Computed values

Crystal	Space group	Case	Method	Remark	Result
PtCu4	I4/mmm	(110) surface, 3.9 Å film	HSE	-	computed band gap 0.00 eV
stannite CdCu2SiTe4	-	Sb-for-Cd substitution, site fraction 1/4	r²SCAN	-	computed gap between filled and empty levels 0.000 eV
orthorhombic ClI2Li3	#44	-	HSE12s	-	computed band gap 5.17 eV
trigonal Al2C2TaTi3(11-20) surface	#156	4.6 Å thick	r²SCAN	-	mean distance to the nearest neighbour 2.214 Å; distance between the film's outermost nuclei 3.055 Å; shortest distance between two atoms 2.006 Å
orthorhombic Co2Ni3Pt(010) surface	#38	3.9 Å thick	HSE	doubtful: it includes the strain energy of another functional's geometry	surface energy 1.74 J/m2
tetragonal HfMoPdTi(110) surface	#99	4.6 Å thick	r²SCAN	-	surface energy 2.08 J/m2
tetragonal CuFe2Hf3(110) surface	#123	4.4 Å thick	HSE	-	work function 3.83 eV
monoclinic Ag2Pd6Pt	#12	-	GGA-PBEsol	-	volume 15.0 Å³/atom
rhombohedral CoCr3Nb2	#166	Cu-for-Co substitution, site fraction 1/4	GGA-PBEsol	-	density of states within about 0.4 eV of the Fermi level 1.234 states/eV per atom
orthorhombic Co4Ge4NbTi2	#71	-	MACE-MPA-0 (machine-learned potential)	-	formation energy -0.45 eV/atom
rhombohedral InSb3SeTe5	#160	neutral Te-site vacancy (site 4 of 5), relative to the pure elements, supercell of 40 atoms	mBEEF	doubtful: it includes the strain energy of another functional's geometry	formation energy 1.22 eV
tetragonal tetraberyllium boride	#129	neutral B-on-Be antisite (11-fold site), 40-atom supercell	LAK	-	density of states within about 0.4 eV of the Fermi level 0.089 states/eV per atom
Sc4As2PSe	P4/mmm	-	MS1	-	formation energy -1.58 eV/atom
tetragonal CoSc2Si2(100) surface	#127	9.1 Å thick	GGA-PBEsol	-	work function 3.55 eV
Ni6SiSb	P4/mmm	-	MS0	-	density of states within about 0.4 eV of the Fermi level 0.687 states/eV per atom
tetragonal MoW2(100) surface	#139	11.0 Å thick	HSE03	-	density of states within about 0.2 eV of the Fermi level 0.778 states/eV per atom
orthorhombic Mg6Sc6TiZr2	#69	-	r²SCAN	-	density 3.111 g/cm³; mean distance to the nearest neighbour 3.107 Å; lattice constant a 4.548 Å; lattice constant b 13.74 Å; lattice constant c 22.06 Å; mean distance from Zr to its 12 nearest neighbours 3.183 Å
tetragonal Cu3In	#139	-	r²SCAN	-	formation energy 0.01 eV/atom
triclinic AsNNi2SbSr2	#1	-	PBEsol+DMFT	-	largest lasting moment of a d shell in the paramagnet 0.100 μB; largest instantaneous moment of a d shell 1.073 μB; mass enhancement of the quasiparticles 1.254
In2Pd8Zn	-	film, in (110) orientation,, ≈12-Å-thick layer with the outermost In substituted by Hg, indices in the ordered crystal's lattice basis	HSE	-	computed band gap 0.00 eV
triclinic InSe3	#1	freestanding sheet, layer number N = 1	HSE06+D3	-	cleavage energy 0.21 J/m2
tetragonal Al4InSb5(100) surface	#119	8.8 Å thick	HISS+SOC	-	computed band gap 1.36 eV
monoclinic CScY2	#15	-	HSEsol	-	volume 23.0 Å³/atom
tetragonal ScZn2Zr(110) surface	#123	11.5 Å thick	HSEsol+SOC	doubtful: it includes the strain energy of another functional's geometry	surface energy 1.70 J/m2
monoclinic AsAuTe(001) surface	#12	13.1 Å thick	r²SCAN	-	density of states within about 0.2 eV of the Fermi level 0.134 states/eV per atom
rhombohedral Al2Ga2NP3(11-20) surface	#160	7.3 Å thick	HISS	-	ionization potential 6.25 eV
Fe3GaAl	R-3m	(10-11) surface, 16.7 Å film	GGA-PBEsol	-	magnetic moment 1.06 μB/atom
Pt5PbSi	P4/mmm	Ga substituting for Si, 1 in 4	r²SCAN	-	density of states within about 0.4 eV of the Fermi level 0.279 states/eV per atom
hexagonal AlAuTi	#194	-	r²SCAN	-	formation energy -0.55 eV/atom
monoclinic MnPt2Se6	#12	-	r²SCAN	-	magnetic moment 0.33 μB/atom
Na2AcYS4	P2/m	P substituting for S (next to 2 Ac, 3 Na and 1 Y), 1 in 16	r²SCAN	doubtful: differences from other cells or methods may come from unequal k-meshes, smearings or other settings	largest spin moment on one atom 0.594 μB
cubic LaMg4Sr	#216	neutral Mg self-interstitial, relative to the pure elements, supercell of 24 atoms	r²SCAN	-	formation energy 2.03 eV